| Formula | Symmetry | Case | Functional | Remark | Result | measured |
|---|---|---|---|---|---|---|
| Pt₃Ba₈S | R3̄m, rhombohedral | Sr substitutional on Ba (SrBa) (next to 2 Pt and 1 S), 3.12% Sr | r2SCAN meta-GGA | - | lattice parameter a 9.189 angstrom; length of lattice vector c 22.77 angstrom; average bond length at the dopant site (3 nearest neighbors) 3.061 angstrom; ΔV_atom/V_atom -0.641 % | - |
| ordered In₀.₄Al₀.₆P₀.₂Sb₀.₈ | Imm2, orthorhombic | - | r2SCAN meta-GGA | - | lattice parameter a 4.365 angstrom; length of lattice vector b 4.365 angstrom; length of lattice vector c 30.99 angstrom | - |
| SnCd₂O₄ | Pbam, orthorhombic | Se substitutional on O (SeO) (5-fold site), 1 in 16 | r2SCAN meta-GGA | - | lattice parameter a 5.617 angstrom; length of lattice vector b 10.41 angstrom; length of lattice vector c 3.240 angstrom; average bond length at the dopant site (5 nearest neighbors) 2.584 angstrom; ΔV_atom/V_atom 6.648 % | - |
| Nb₂TaN₃ | P3̄m1, trigonal | O substitutional on N (ON) (site 4 of 4), 1 in 24 | r2SCAN meta-GGA | - | lattice parameter a 2.961 angstrom; length of lattice vector c 16.84 angstrom; average bond length at the dopant site (6 nearest neighbors) 2.242 angstrom; ΔV_atom/V_atom 0.170 % | - |
| Sn₂GeS₃Se₃ | P3m1, trigonal | As substitutional on S (AsS) (site 2 of 3), 1 in 12 | r2SCAN+D3(BJ) | - | lattice parameter a 3.686 angstrom; length of lattice vector c 18.27 angstrom; average bond length at the dopant site (3 nearest neighbors) 2.437 angstrom; ΔV_atom/V_atom 1.210 % | - |
| Li2CdGeSe3Te | Cm | - | HSE06 hybrid DFT | - | lattice parameter a 8.457 angstrom; length of lattice vector b 8.302 angstrom; length of lattice vector c 7.232 angstrom; ρ_calc 4.487 g/cm3; avg. NN distance rNN 2.471 angstrom; average bond length from Li to its 4 closest atoms 2.577 angstrom | - |
| ScAsS3 | Pnma | - | r2SCAN+D3(BJ) | - | lattice parameter a 9.519 angstrom; length of lattice vector b 3.610 angstrom; length of lattice vector c 12.83 angstrom | - |
| zircon (ZrSiO₄) | - | Ru substitutional on Si (RuSi), 1 in 8 | r2SCAN meta-GGA | - | lattice parameter a 6.637 angstrom; length of lattice vector c 6.083 angstrom; average bond length at the dopant site (4 nearest neighbors) 1.850 angstrom; ΔV_atom/V_atom 1.976 % | - |
| wurtzite AlSb | - | - | r2SCAN meta-GGA | - | lattice parameter a 4.358 angstrom; length of lattice vector c 7.187 angstrom; ρ_calc 4.179 g/cm3; avg. NN distance rNN 2.675 angstrom; average bond length from Al to its 4 closest atoms 2.678 angstrom | AlSb (cubic, F-43m): density 4.26 g/cm³ (298 K) |
| GaCuZr | F4̄3m, cubic | Sc substitutional on Zr (ScZr), 1 in 8 | r2SCAN meta-GGA | - | lattice parameter a 5.960 angstrom; average bond length at the dopant site (4 nearest neighbors) 2.578 angstrom; ΔV_atom/V_atom 0.194 % | - |
| SnGaMg₁₄ | Amm2, orthorhombic | - | r2SCAN meta-GGA | - | lattice parameter a 10.09 angstrom; length of lattice vector b 6.555 angstrom; length of lattice vector c 10.71 angstrom | - |
| SbAs₃Te₆ | P2₁/m, monoclinic | Si substitutional on Sb (SiSb), 1 in 4 | r2SCAN+D3(BJ) | - | lattice parameter a 11.81 angstrom; length of lattice vector b 4.050 angstrom; length of lattice vector c 13.37 angstrom; average bond length at the dopant site (3 nearest neighbors) 2.658 angstrom; ΔV_atom/V_atom -1.346 % | - |
| A15 Nb₃Te | - | Se substitutional on Te (SeTe), 25% Se | r2SCAN meta-GGA | - | lattice parameter a 5.238 angstrom; average bond length at the dopant site (12 nearest neighbors) 2.902 angstrom; ΔV_atom/V_atom -1.858 % | - |
| ordered Ba₀.₅Sr₀.₅ | P6₃/mmc, hexagonal | La substitutional on Ba (LaBa), 1 in 18 | r2SCAN meta-GGA | - | lattice parameter a 4.372 angstrom; length of lattice vector c 14.40 angstrom; average bond length at the dopant site (12 nearest neighbors) 4.291 angstrom; ΔV_atom/V_atom -1.720 % | - |
| CsInVCl6 | P312 | - | r2SCAN meta-GGA | not the ground state | lattice parameter a 6.525 angstrom; length of lattice vector c 7.893 angstrom; ρ_calc 2.917 g/cm3; avg. NN distance rNN 2.603 angstrom; smallest interatomic separation 2.486 angstrom | - |
| Al₈C₃N₄ | R3̄m, rhombohedral | Si substitutional on C (SiC) (6-fold site), 1 in 9 | r2SCAN meta-GGA | - | lattice parameter a 3.258 angstrom; length of lattice vector c 55.69 angstrom; average bond length at the dopant site (6 nearest neighbors) 2.341 angstrom; ΔV_atom/V_atom 3.373 % | - |